Formula & Symmetry & System & Theory & Remark & Result & observed \\
\hline
gamma-copper(I) bromide & - & +2% (111) biaxial strain & GFN1-xTB (tight binding) & doubtful & hole mass (harmonic mean over directions) 2.217 m_e & unstrained CuBr (F-43m): hole mass 1.4 m_e (from emission band temperature shift, exciton-electron collision emission) \\
ordered Mg$_{0.25}$Cd$_{0.75}$Se & Amm2 & - & PBE & - & hole mass (harmonic mean over directions) 0.255 m_e & - \\
lutetium yttrium oxide LuYO$_3$ & P3m1 & at 10 GPa & PBE & - & hole mass (harmonic mean over directions) 0.937 m_e & - \\
In$_2$AlGaMg$_2$O$_8$ & Pm & under uniaxial strain of +3% in the [001] direction, other dimensions fixed & LDA & doubtful & hole mass (harmonic mean over directions) 2.563 m_e & - \\
Al$_6$N$_5$P & Cm & -3% (001) biaxial strain & r²SCAN & doubtful & hole mass (harmonic mean over directions) 0.365 m_e & - \\
lanthanum scandium aluminum oxide La$_2$ScAlO$_6$ & P4/mmm & - & PBEsol & - & hole mass (harmonic mean over directions) 0.750 m_e & - \\
lanthanum yttrium nitride LaY$_4$N$_5$ & R$\bar{3}$m & - & PBE & doubtful: the gap is so narrow that the bands may be inverted & hole mass (harmonic mean over directions) 0.421 m_e & - \\
cubic cesium germanium bromide & Pm$\bar{3}$m & at 0.5 GPa & PBE & - & hole mass (harmonic mean over directions) 0.068 m_e & - \\
SnSi4C5 & R3m & +6.75% shear strain between [1-100] and [0001] & PBE & - & hole mass (harmonic mean over directions) 0.619 m_e; energy relative to the unstrained cell 20.74 meV/atom; shear stress 8.522 GPa & - \\
tin zinc oxide Sn$_7$ZnO$_8$ & Pmm2 & -0.5% (001) biaxial strain & LDA & - & hole mass (harmonic mean over directions) 1.588 m_e & - \\
ZnSiCl$_6$ & P3 & - & PBE & doubtful & hole mass (harmonic mean over directions) 4.391 m_e & - \\
SrAl2ZrO6 & P4/mmm & at 6 GPa & PBEsol & - & hole mass (harmonic mean over directions) 0.759 m_e & - \\